{"formula": "P2 Pd3 S8", "sg": "P-3m1", "xc": "r²SCAN and r²SCAN+rVV10", "static k value": 7.3}
{"formula": "Ba3CdTa2O9", "sg": "P-3m1", "xc": "r²SCAN", "static k value": 45.5}
{"formula": "Al1 O6 Sc1 Zn3", "sg": "R3m", "xc": "r²SCAN", "static k value": 11.3}
{"formula": "Ge1 Mg1 Na2 O4", "sg": "Pc", "xc": "r²SCAN", "static k value": 5.4}